First-principles data

AuSbTe2 (Cmmm, #65), neutral Te on the Sb site, 32-atom supercell, referenced to the pure elements / DFT-PBEsol / formation enthalpy -0.04 eV
ordered GaTe0.5Se0.5 (P-1, #2), neutral Te monovacancy (site 2 of 2), 32-atom supercell, referenced to the pure elements / r2SCAN+D3(BJ) (remark: doubtful: it includes the strain energy of another functional's geometry) / formation enthalpy 3.06 eV
IrRh (Pmmn, #59), neutral Rh monovacancy, Ir-rich limit, 32-atom supercell / r2SCAN+SOC (remark: doubtful: it includes the strain energy of another functional's geometry) / formation enthalpy 1.66 eV
Na2AgTlF6 (R3, #146), neutral Tl on the Na site (site 2 of 2), 30-atom supercell, referenced to the pure elements / r2SCAN+D3(BJ)-ATM / formation enthalpy 2.28 eV
BaSbGaS4 (P2_1/m, #11), neutral S monovacancy (site 3 of 3), 28-atom supercell, referenced to the pure elements / DFT (r2SCAN) (remark: doubtful: it includes the strain energy of another functional's geometry) / formation enthalpy 1.61 eV
AgSn2TeSe3 (R-3m), neutral Sn-on-Te antisite, 28-atom cell, from the pure elements / hybrid DFT (HSE06) (remark: doubtful: it includes the strain energy of another functional's geometry) / formation enthalpy 0.58 eV
ScHf3Al8 (P3m1, #156), neutral Hf monovacancy (next to 12 Al, 1 Hf and 3 Sc), 36-atom supercell, referenced to the pure elements / r2SCAN+SOC (remark: doubtful: it includes the strain energy of another functional's geometry) / formation enthalpy 2.40 eV
Sc7P3 (P63mc), neutral P vacancy, 40-atom cell, Sc-rich / WC (remark: doubtful: it includes the strain energy of another functional's geometry) / formation enthalpy 0.81 eV
YOs2Si2 (I4/mmm, #139), neutral interstitial Os, 25-atom supercell, referenced to the pure elements / optB86b-vdW (remark: doubtful: it includes the strain energy of another functional's geometry) / formation enthalpy 4.10 eV
BaCaLa (P4/nmm), neutral Ca-on-La antisite, 24-atom cell, from the pure elements / DFT (r2SCAN) / formation enthalpy 0.20 eV
InGa5AlSb7 (Cm, #8), neutral Sb monovacancy (site 5 of 7), 42-atom supercell, referenced to the pure elements / PET-OMat-S (machine-learned potential) / formation enthalpy 1.62 eV
Y3AlO6 (R-3), neutral Li interstitial, 40-atom cell, from the pure elements / hybrid DFT (HSE06) (remark: doubtful: it includes the strain energy of another functional's geometry) / formation enthalpy 2.42 eV
Ti5Ga2Sn (Fmmm), neutral Ti vacancy (site 1 of 3), 32-atom cell, from the pure elements / hybrid DFT (HSE06) (remark: doubtful: it includes the strain energy of another functional's geometry) / formation enthalpy 1.96 eV
Ga2AlBAs4 (P-42m, #111), neutral As monovacancy, 64-atom supercell, referenced to the pure elements / DFT-PBEsol (remark: doubtful) / formation enthalpy 2.44 eV
CoCu3In6 (P3m1, #156), neutral interstitial Cu, 30-atom supercell, referenced to the pure elements / r2SCAN+rVV10 / formation enthalpy 0.94 eV
Zr2C (P-3m1), neutral Zr interstitial, 27-atom cell, C-rich / SevenNet-0 (machine-learned potential) / formation enthalpy 5.10 eV
Ca3MgPd8 (Cm), neutral Mg-on-Pd antisite (site 3 of 4), 36-atom cell, from the pure elements / PET-OMAD-S (machine-learned potential) / formation enthalpy -0.28 eV
Pb7STe6 (P-1, #2), neutral Pb monovacancy (site 1 of 4), 28-atom supercell, referenced to the pure elements / DFT-PBEsol / formation enthalpy 2.05 eV
MnTi3C2As2 (P3m1, #156), neutral Mn on the As site (next to 6 Ti), 32-atom supercell, referenced to the pure elements / DFT (r2SCAN) / formation enthalpy 2.93 eV
YRuPO (P4/nmm, #129), neutral O monovacancy, 32-atom supercell, referenced to the pure elements / MACE-MPA-0 (machine-learned potential) / formation enthalpy 5.51 eV
SrRh2P2 (P3_221, #154), neutral Sr monovacancy, 30-atom supercell, referenced to the pure elements / PET-MAD-S 1.6+D3(BJ) (machine-learned potential) / formation enthalpy 3.81 eV
LiH2SeI (Pmma, #51), neutral Li monovacancy, 40-atom supercell, referenced to the pure elements / PET-OMat-S (machine-learned potential) / formation enthalpy 2.24 eV
Zr2Nb (P4/nmm, #129), neutral Nb monovacancy, Nb-rich limit, 24-atom supercell / r2SCAN+SOC (remark: doubtful: it includes the strain energy of another functional's geometry) / formation enthalpy 2.11 eV
ZnBi2MnO6 (R3), neutral H interstitial, 30-atom cell, from the pure elements / r2SCAN+rVV10 (remark: doubtful: it includes the strain energy of another functional's geometry) / formation enthalpy 0.25 eV
Pd3Ni3Ag2Sn4 (P2/m), neutral Sn vacancy (site 2 of 2), 24-atom cell, from the pure elements / hybrid DFT (HSE06) (remark: doubtful: it includes the strain energy of another functional's geometry) / formation enthalpy 2.28 eV
Ti2NbRh3 (P4/mmm), neutral Rh-on-Ti antisite, 24-atom cell, from the pure elements / rMS-RPBEl (remark: doubtful: it includes the strain energy of another functional's geometry) / formation enthalpy 1.07 eV
SrVZnF6 (P312, #149), neutral Cu in an interstitial position, 27-atom supercell, referenced to the pure elements / hybrid DFT (HSE06) (remark: doubtful: it includes the strain energy of another functional's geometry) / formation enthalpy 4.03 eV
MgY4Rh5 (P4/mmm, #123), neutral Rh monovacancy (site 1 of 3), 40-atom supercell, referenced to the pure elements / MS-PBEl (remark: doubtful: it includes the strain energy of another functional's geometry) / formation enthalpy 1.69 eV
NiAsS (P213), neutral Ni vacancy, 24-atom cell, from the pure elements / DFT (LDA) (remark: doubtful: it includes the strain energy of another functional's geometry) / formation enthalpy 2.10 eV
Si5Ge3Sn2 (Cm), neutral Sn vacancy (next to 4 Ge), 30-atom cell, from the pure elements / PET-OMat-S (machine-learned potential) / formation enthalpy 2.07 eV
Ti4Mo3Al9 (P4/mmm, #123), neutral Mo monovacancy (site 2 of 2), 32-atom supercell, referenced to the pure elements / MS-PBEl (remark: doubtful: it includes the strain energy of another functional's geometry) / formation enthalpy 1.39 eV
Pd3Te8 (R-3, #148), neutral Te on the Pd site, Pd-rich limit, 33-atom supercell / optPBE-vdW (remark: doubtful: it includes the strain energy of another functional's geometry) / formation enthalpy 2.42 eV